Formula & Case & Theory & Remark & Result \\
\hline
oxygen-vacancy–fluorine complex near the interface of an amorphous HfO$_{2}$ film on amorphous In$_{3}$GaZn$_{2}$O$_{8}$ & z = 0.5 Å into amorphous In$_{3}$GaZn$_{2}$O$_{8}$, with z = 0 at interface 2 & DFT-HSE06 & one site in one model; the defect moves or rebonds away from this site; a lower structure may be missing; not checked against measurements & passivation reaction energy at the midgap Fermi level of amorphous In$_{3}$GaZn$_{2}$O$_{8}$, chemical potential set by F$_{2}$ molecules (negative if exothermic) -2.47 eV; reaction energy for passivating the defect with HF and liberating 1/2 H$_{2}$, Fermi level at the middle of the amorphous In$_{3}$GaZn$_{2}$O$_{8}$ band gap (exothermic negative) 0.44 eV \\
V_O + 2 F near the a-HfO$_{2}$/a-InGaZnO$_{4}$ interface & z = 2.4 Å into amorphous InGaZnO$_{4}$, with z = 0 at interface 1 & HISS & one site in one model; includes a wider rearrangement of the stack; a lower structure may be missing; not checked against measurements & passivation reaction energy at the midgap Fermi level of amorphous InGaZnO$_{4}$, chemical potential set by F$_{2}$ molecules (negative if exothermic) -3.92 eV; passivation reaction energy (negative if exothermic) from 2 HF, releasing H$_{2}$, Fermi level at mid-gap of amorphous InGaZnO$_{4}$ 2.16 eV \\
a regular Si-Si bond with added 2 F near the interface of nitrided SiO2 on Si(001) & 1.2 Å into the Si from interface 1 & DFT-r2SCAN & one site in one model; not checked against measurements & passivation energy relative to F$_{2}$ molecules (negative if exothermic) with the Fermi level at Si midgap -7.92 eV; passivation reaction energy (negative if exothermic) from 2 HF, releasing H2 (Fermi level at mid-gap of Si) -2.29 eV \\
oxygen-vacancy–fluorine complex near the interface of an amorphous Al$_{2}$O$_{3}$ film on amorphous InGaZnO$_{4}$ & z = 6.4 Å into amorphous InGaZnO$_{4}$, with z = 0 at interface 1 & DFT-r2SCAN & one site in one model; the defect moves or rebonds away from this site; a lower structure may be missing; not checked against measurements & passivation reaction energy at the midgap Fermi level of amorphous InGaZnO$_{4}$, chemical potential set by F$_{2}$ molecules (negative if exothermic) -2.54 eV; reaction energy for passivating the defect with HF and liberating 1/2 H$_{2}$, Fermi level at the middle of the amorphous InGaZnO$_{4}$ band gap (exothermic negative) 0.27 eV \\
an O vacancy with added F near the interface of amorphous Al2O3 on bixbyite In2O3(001) & 2.4 Å into the bixbyite In2O3 from interface 1 & DFT-HSE06 & one site in one model; not checked against measurements & ΔE$_{pass}$ (vs. molecular F$_{2}$, E$_{F}$ at bixbyite In$_{2}$O$_{3}$ midgap, negative if exothermic) -3.44 eV; passivation reaction energy (negative if exothermic) from HF, releasing 1/2 H2 (Fermi level at mid-gap of bixbyite In2O3) -0.54 eV \\
oxygen-vacancy–fluorine complex near the interface of an amorphous HfO$_{2}$ film on amorphous InGa$_{3}$Zn$_{2}$O$_{8}$ & z = 2.5 Å into amorphous InGa$_{3}$Zn$_{2}$O$_{8}$, with z = 0 at interface 1 & HISS & one site in one model; includes a wider rearrangement of the stack; a lower structure may be missing; not checked against measurements & passivation reaction energy at the midgap Fermi level of amorphous InGa$_{3}$Zn$_{2}$O$_{8}$, chemical potential set by F$_{2}$ molecules (negative if exothermic) -3.10 eV; reaction energy for passivating the defect with HF and liberating 1/2 H$_{2}$, Fermi level at the middle of the amorphous InGa$_{3}$Zn$_{2}$O$_{8}$ band gap (exothermic negative) -0.06 eV \\
an O vacancy with added F near the interface of amorphous Al2O3 on amorphous InGaZn4O7 & 5.2 Å into the amorphous Al2O3 from interface 1 & DFT-HSE06 & one site in one model; a nearby site is lower; a lower state of another sort isn't counted; includes a wider rearrangement of the stack; a lower structure may be missing; not checked against measurements & passivation reaction energy at the midgap Fermi level of amorphous InGaZn$_{4}$O$_{7}$, chemical potential set by F$_{2}$ molecules (negative if exothermic) -2.92 eV; reaction energy for passivating the defect with HF and liberating 1/2 H$_{2}$, Fermi level at the middle of the amorphous InGaZn$_{4}$O$_{7}$ band gap (exothermic negative) -0.01 eV \\
an O vacancy with added F near the interface of amorphous SiO2 on amorphous InGaZnO4 (model 2) & 1.7 Å into the amorphous SiO2 from interface 1 & DFT-r2SCAN & one site in one model; includes a wider rearrangement of the stack; a nearby site is lower; a lower state of another sort isn't counted; not checked against measurements & passivation reaction energy at the midgap Fermi level of amorphous InGaZnO$_{4}$, chemical potential set by F$_{2}$ molecules (negative if exothermic) -4.87 eV; reaction energy for passivating the defect with HF and liberating 1/2 H$_{2}$, Fermi level at the middle of the amorphous InGaZnO$_{4}$ band gap (exothermic negative) -2.05 eV \\
silicon dangling bond (three carbon neighbors) with added fluorine near the interface between SiO$_{2}$ and the (1$\bar{1}$00) face of 4H-SiC & depth 0.4 Å in 4H-SiC, interface 2 & DFT-HSE06 & one site in one model; the site was built around H, so may be tight; a lower structure may be missing; not checked against measurements & energy of the passivation reaction with atoms taken from or returned to F$_{2}$ molecules, for a Fermi level in the middle of the 4H-SiC band gap (negative when exothermic) -4.56 eV; passivation reaction energy (negative if exothermic) from HF, releasing 1/2 H2 (Fermi level at mid-gap of 4H-SiC) -1.66 eV \\
dangling bond on a Si atom back-bonded to three Si atoms, with F added, near the interface between Al$_{2}$O$_{3}$ and Si(001) & 0.6 Å above the lower Si(001)/Al$_{2}$O$_{3}$ interface, in the Si, interface 2 & DFT-r2SCAN & one site in one model; the site was built around H, so may be tight; a lower structure may be missing; not checked against measurements & passivation energy relative to F$_{2}$ molecules (negative if exothermic) with the Fermi level at Si midgap -5.05 eV; HF passivation energy E$_{pass}$ with 1/2 H$_{2}$ evolved (E$_{F}$ = E$_{v}$ + E$_{g}$/2 of Si, exothermic if negative) -2.23 eV \\
oxygen-vacancy–fluorine complex near the interface of an amorphous Al$_{2}$O$_{3}$ film on amorphous In$_{3}$GaZn$_{2}$O$_{8}$ & z = 0.4 Å into amorphous Al$_{2}$O$_{3}$, with z = 0 at interface 1 & DFT-HSE06 & one site in one model; a lower structure may be missing; not checked against measurements & passivation reaction energy at the midgap Fermi level of amorphous In$_{3}$GaZn$_{2}$O$_{8}$, chemical potential set by F$_{2}$ molecules (negative if exothermic) -2.69 eV; reaction energy for passivating the defect with HF and liberating 1/2 H$_{2}$, Fermi level at the middle of the amorphous In$_{3}$GaZn$_{2}$O$_{8}$ band gap (exothermic negative) 0.21 eV \\
silicon dangling bond (three carbon neighbors) with added fluorine near the interface between Al$_{2}$O$_{3}$ and the (0001) face of 4H-SiC & 0.9 Å inside 4H-SiC from interface 1, Al$_{2}$O$_{3}$/4H-SiC on the (0001) Si face & HISS & one site in one model; the site was built around H, so may be tight; a lower structure may be missing; not checked against measurements & energy of the passivation reaction with atoms taken from or returned to F$_{2}$ molecules, for a Fermi level in the middle of the 4H-SiC band gap (negative when exothermic) -5.54 eV; passivation reaction energy (negative if exothermic) from HF, releasing 1/2 H2 (Fermi level at mid-gap of 4H-SiC) -2.50 eV \\
V_O + 2 F near the a-HfO$_{2}$/a-In$_{2}$O$_{3}$ interface & z = 6.5 Å into amorphous In$_{2}$O$_{3}$, with z = 0 at interface 1 & HISS & one site in one model; a lower structure may be missing; not checked against measurements & passivation reaction energy at the midgap Fermi level of amorphous In$_{2}$O$_{3}$, chemical potential set by F$_{2}$ molecules (negative if exothermic) -5.35 eV; passivation reaction energy (negative if exothermic) from 2 HF, releasing H$_{2}$, Fermi level at mid-gap of amorphous In$_{2}$O$_{3}$ 0.73 eV \\
V_O + 2 F near the a-HfO$_{2}$/a-SiO$_{2}$ interface & z = 1.2 Å into amorphous HfO$_{2}$, with z = 0 at interface 1 & DFT-HSE06 & one site in one model; a nearby site is lower; a lower state of another sort isn't counted; a lower structure may be missing; includes a wider rearrangement of the stack; not checked against measurements & passivation reaction energy at the midgap Fermi level of amorphous HfO$_{2}$, chemical potential set by F$_{2}$ molecules (negative if exothermic) -8.22 eV; passivation reaction energy (negative if exothermic) from 2 HF, releasing H$_{2}$, Fermi level at mid-gap of amorphous HfO$_{2}$ -2.41 eV \\
threefold-coordinated Si site (two Si neighbors, one O neighbor) with F added to its dangling bond near the HfO$_{2}$/Si(001) boundary & 0.6 Å above the lower Si(001)/HfO$_{2}$ interface, in the Si, interface 2 & DFT-HSE06 & one site in one model; the site was built around H, so may be tight; a lower structure may be missing; not checked against measurements & passivation energy relative to F$_{2}$ molecules (negative if exothermic) with the Fermi level at Si midgap -5.38 eV; HF passivation energy E$_{pass}$ with 1/2 H$_{2}$ evolved (E$_{F}$ = E$_{v}$ + E$_{g}$/2 of Si, exothermic if negative) -2.48 eV \\
a Si dangling bond (backed by two Si and one O) with added F near the interface of HfO2/SiO2 on Si(001) & 0.6 Å into the Si from interface 1, the upper (001) face of Si against SiO2 & HISS & one site in one model; the site was built around H, so may be tight; a lower structure may be missing; not checked against measurements & passivation energy relative to F$_{2}$ molecules (negative if exothermic) with the Fermi level at Si midgap -5.44 eV; HF passivation energy E$_{pass}$ with 1/2 H$_{2}$ evolved (E$_{F}$ = E$_{v}$ + E$_{g}$/2 of Si, exothermic if negative) -2.40 eV \\
Si$_{4}$O$_{5}$N$_{2}$ on (001)-oriented Si & Si dangling bond (backed by three Si, a centre of the Pb family) with added F near the interface, in the silicon, 0.9 Å away from interface 1 & HISS & one site in one model; the site was built around H, so may be tight; a lower structure may be missing; not checked against measurements & passivation energy relative to F$_{2}$ molecules (negative if exothermic) with the Fermi level at Si midgap -4.56 eV; HF passivation energy E$_{pass}$ with 1/2 H$_{2}$ evolved (E$_{F}$ = E$_{v}$ + E$_{g}$/2 of Si, exothermic if negative) -1.52 eV \\
oxygen-vacancy–fluorine complex near the interface of an amorphous Al$_{2}$O$_{3}$ film on amorphous SiO$_{2}$ & z = 0.6 Å into amorphous Al$_{2}$O$_{3}$, with z = 0 at interface 1 & DFT-HSE06 & one site in one model; includes a wider rearrangement of the stack; an unsure charge correction; not checked against measurements & passivation reaction energy at the midgap Fermi level of amorphous Al$_{2}$O$_{3}$, chemical potential set by F$_{2}$ molecules (negative if exothermic) -6.04 eV; reaction energy for passivating the defect with HF and liberating 1/2 H$_{2}$, Fermi level at the middle of the amorphous Al$_{2}$O$_{3}$ band gap (exothermic negative) -3.13 eV \\
threefold-coordinated Si atom (neighbors Ge, O and Si) with F added near the interface of HfO$_{2}$/SiO$_{2}$ on Si$_{0.75}$Ge$_{0.25}$(001) biaxially strained to match Si & interface 1 (upper (001) face of Si$_{0.75}$Ge$_{0.25}$ under SiO$_{2}$), 0.6 Å into Si$_{0.75}$Ge$_{0.25}$ & DFT-HSE06 & one site in one model; the site was built around H, so may be tight; a lower structure may be missing; not checked against measurements & energy change upon passivation, with atoms supplied by or released as F$_{2}$ molecules and the Fermi energy at the center of the Si$_{0.75}$Ge$_{0.25}$ bandgap (negative when exothermic) -5.18 eV; passivation reaction energy (negative if exothermic) from HF, releasing 1/2 H2 (Fermi level at mid-gap of Si0.75Ge0.25) -2.27 eV \\
an O vacancy with added 2 F near the interface of amorphous HfO2 on amorphous InGaZn4O7 & 0.9 Å into the amorphous InGaZn4O7 from interface 2 & HISS & one site in one model; a nearby site is lower; a lower state of another sort isn't counted; a lower structure may be missing; not checked against measurements & passivation reaction energy at the midgap Fermi level of amorphous InGaZn$_{4}$O$_{7}$, chemical potential set by F$_{2}$ molecules (negative if exothermic) -7.52 eV; passivation reaction energy (negative if exothermic) from 2 HF, releasing H$_{2}$, Fermi level at mid-gap of amorphous InGaZn$_{4}$O$_{7}$ -1.44 eV \\
a Ga dangling bond (backed by two As and one O) with added F near the interface of Al2O3 on cation-terminated In0.5Ga0.5As(001) & 0.3 Å into the In0.5Ga0.5As from interface 2, the lower cation-terminated (001) face of In0.5Ga0.5As against Al2O3 & DFT-r2SCAN & one site in one model; the site was built around H, so may be tight; a lower structure may be missing; the passivant also bonds to other atoms; not checked against measurements & energy change upon passivation, with atoms supplied by or released as F$_{2}$ molecules and the Fermi energy at the center of the In$_{0.5}$Ga$_{0.5}$As bandgap (negative when exothermic) -3.96 eV; passivation reaction energy (negative if exothermic) from HF, releasing 1/2 H2 (Fermi level at mid-gap of In0.5Ga0.5As) -1.14 eV \\
an N vacancy with added 2 F near the interface of Al2O3 on GaN(0001) & 1.5 Å into the GaN from interface 1, the Ga face, (0001), of GaN against Al2O3 & HISS & one site in one model; the defect moves or rebonds away from this site; includes a wider rearrangement of the stack; not checked against measurements & energy change upon passivation, with atoms supplied by or released as F$_{2}$ molecules and the Fermi energy at the center of the GaN bandgap (negative when exothermic) -7.31 eV; passivation reaction energy (negative if exothermic) from 2 HF, releasing H2 (Fermi level at mid-gap of GaN) -1.23 eV \\
a Si dangling bond (backed by two Si and one Ge) with added F near the interface of HfO2/SiO2 on Si0.5Ge0.5(001) strained to Si & 0.6 Å into the Si0.5Ge0.5 from interface 1, the upper (001) face of Si0.5Ge0.5 against SiO2 & DFT-r2SCAN & one site in one model; the site was built around H, so may be tight; a lower structure may be missing; not checked against measurements & energy change upon passivation, with atoms supplied by or released as F$_{2}$ molecules and the Fermi energy at the center of the Si$_{0.5}$Ge$_{0.5}$ bandgap (negative when exothermic) -4.82 eV; passivation reaction energy (negative if exothermic) from HF, releasing 1/2 H2 (Fermi level at mid-gap of Si0.5Ge0.5) -2.00 eV \\
threefold-coordinated Ge site (two Ge neighbors, one O neighbor) with F added to its dangling bond near the Al$_{2}$O$_{3}$/Ge(001) boundary & depth 0.8 Å in the Ge, upper (001) face against Al$_{2}$O$_{3}$, interface 1 & HISS & one site in one model; the site was built around H, so may be tight; a lower structure may be missing; the passivant also bonds to other atoms; not checked against measurements & passivation energy relative to F$_{2}$ molecules (negative if exothermic) with the Fermi level at Ge midgap -4.29 eV; HF passivation energy E$_{pass}$ with 1/2 H$_{2}$ evolved (E$_{F}$ = E$_{v}$ + E$_{g}$/2 of Ge, exothermic if negative) -1.25 eV \\